Computed values

magnesium cadmium tungsten oxide (MgCd2WO6) (R3), +3% shear, axes [0001] and [11-20] by HSE06 -> calculated band gap 4.01 eV
LiAgSO4 (I-4) by TM -> volume 13.7 Å³/atom
zirconium gallium silicide (ZrGaSi) (P-6m2) by r2SCAN -> density 6.116 g/cm³, mean distance to the nearest neighbour 2.547 Å, lattice constant a 4.060 Å, lattice constant c 3.595 Å, mean distance from the Ga site to its 3 nearest neighbours 2.344 Å
iron cobalt boride (Fe3CoB2) (Fmm2) by r2SCAN -> calculated band gap 0.00 eV
HfZr2S2Se2Te2 (Cm), -1.2% biaxial strain in the (001) plane by HLE17 -> density of states within about 0.2 eV of the Fermi level 0.136 states/eV per atom
calcium indium tin oxide (CaIn2SnO6) (R3), under an applied pressure of 3 GPa by HSE06 -> lowest optical phonon at the zone centre (negative if imaginary) 138.4 cm⁻¹
scheelite strontium tungsten oxide by PET-OMAD-S (machine-learned potential) -> volume 14.4 Å³/atom
LiAg2NbSeS3 (Cm) by vdW-DF3-opt1 -> energy of formation -0.72 eV/atom
BaCaAsBr (R-3m) by PET-OMat-S (machine-learned potential) -> elastic constant C44 13.99 GPa, Poisson's ratio (Hill average) 0.258, longitudinal speed of sound in a polycrystal 2.644 km/s, transverse speed of sound in a polycrystal 1.509 km/s, elastic Debye temperature 150.4 K
strontium calcium molybdenum oxide (SrCaMo2O8) (I-4) by r2SCAN -> calculated band gap 3.98 eV
cesium copper fluoride (CsCu2F3) (Immm) by PET-MAD-S 1.6 (machine-learned potential) (remark: doubtful: it relaxed to a cell whose proportions differ from the given one's by over 8%) -> energy of formation -1.65 eV/atom
Ta2Mo2CN3 (Pm) by rMS-RPBEl (remark: doubtful: it includes the strain energy of another functional's geometry) -> energy of formation -0.56 eV/atom